Calculated properties

Rh (Fm-3m), cleavage through a sheet of Y on Rh sites in the (111) plane, 4.0 Y per nm² or 1 per 4 primitive cells of the plane, neutral cell, cut between atomic planes 2.19 Å apart | r2SCAN meta-GGA (remark: not checked against measurements; r2SCAN probably overstates the clean faces' magnetism) | rigid ΔW_sep per Y atom (doped minus pure crystal): -0.69 eV | ideal cleavage strength (rigid separation): 29.1 GPa | change in peak cohesive stress (σ_max − σ_max,pure)/σ_max,pure: -15.8 %